amorphous InGaZnO4 with a low mass density of 5.53 g cm⁻³, Zn atom (bonded to 4 O; 3.55 Å from the defect) at an O vacancy (charge +2; the missing O was bonded to 2 In, 1 Ga and 1 Zn; nearest metals Zn at 2.2 Å, In at 2.5 Å, In at 2.6 Å, Ga at 3.0 Å and Ga at 3.3 Å) by r2SCAN (remark: such values missed their lab check; a learned potential made the glass; includes a lasting rearrangement of the glass) => quadrupole coupling C_Q of ⁶⁷Zn 20.2 MHz, field-gradient asymmetry η 0.80